Calculated properties

We ran r²SCAN on U2Zr2C3N (R-3m) (remark: the crystal is unstable) and found that its energy liberated by reaction with solid H2O is 3.52 eV per molecule.
When UPtAl (P-62m) is calculated with r²SCAN, the energy liberated by reaction with solid H2O is 3.17 eV per molecule.
When U3As2N3 (P3m1) is calculated with r²SCAN (remark: the crystal is unstable), the energy liberated by reaction with solid H2O is 1.33 eV per molecule.
We ran r²SCAN+rVV10 on U2AsP (R-3m) and found that its energy liberated by reaction with solid H2O is 2.30 eV per molecule.
We ran r²SCAN on UNSe (P4/nmm) and found that its energy liberated by reaction with solid H2O is 0.91 eV per molecule.
We ran r²SCAN on UMoB4 (Cmmm) (remark: the crystal is unstable) and found that its energy liberated by reaction with solid H2O is 2.10 eV per molecule.
We ran r²SCAN on UCuAs2 (P4/nmm) (remark: the crystal is unstable) and found that its energy liberated by reaction with solid H2O is 1.34 eV per molecule.
When U2SbN2 (I4/mmm) is calculated with r²SCAN, the energy liberated by reaction with solid H2O is 1.19 eV per molecule.